DFT results

## Mg2Rh [Cmcm], (110) surface, 12.4 Å film
r²SCAN+rVV10 results
remark: doubtful: it includes the strain energy of another functional's geometry
surface energy σ: 1.61 J/m2

## rhombohedral Te2As2Se [R-3m]
PBEsol+D3(BJ) results
C13: 44.56 GPa
C33: 82.21 GPa
C44: 53.28 GPa
Poisson's ratio (Voigt–Reuss–Hill average): 0.244

## Ta2W3, film, in (001) orientation,, approx. thickness: 8 Å, orientation: {100} (parent cubic basis), substitution: Nb for outermost W
HSE12s results
vacuum work function: 3.90 eV

## tetragonal Ti2RuFe2IrGa2 [P-4m2]
GGA-PBEsol results
unit-cell parameter a: 4.184 Å
unit-cell edge length c: 5.915 Å
density: 10.27 g/cm³
⟨dNN⟩: 2.555 Å
average nearest-neighbor distance around Ga (CN = 8): 2.562 Å

## orthorhombic Eu2OI2 [Ibam], N_O center, site fraction 1/6
r²SCAN results
remark: doubtful: the run may have ended in a false, metastable or unconverged electronic or spin state
energy of substitution: 3.77 eV

## rhombohedral Ni3AuSn6 [R-3m]
HSE06 results
theoretical Eg: 0.00 eV

## hexagonal TiAgIn [P63/mmc]
GGA-PBEsol results
heat of formation: -0.08 eV/atom

## Cd2Hg3SeTe4 [C2]
PET-MAD-S 1.6 (machine-learned potential) results
bulk modulus B: 40 GPa

## tetragonal BaNb4O6 [P4/mmm], B_O center (6-fold site), site fraction 1/24
GGA-PBEsol results
energy of substitution: 6.89 eV

## hexagonal ZrNiGa [P-62m], Hf_Zr center, site fraction 1/9
r²SCAN+SOC results
density of states within about 0.4 eV of the Fermi energy: 0.426 states/eV per atom

## monoclinic Ca5VO6 [C2/m], neutral v_Ca center (site 1 of 3), periodic cell with 36 atoms
HSE06 results
remark: not the ground state
theoretical electronic gap between occupied and empty levels: 0.038 eV
net spin magnetization integrated over the cell: 7 μB
maximum local spin moment: 2.054 μB

## orthorhombic AgCu5 [Amm2], (010) facet, 7.9 Å thick
HSE06 results
vacuum work function: 4.24 eV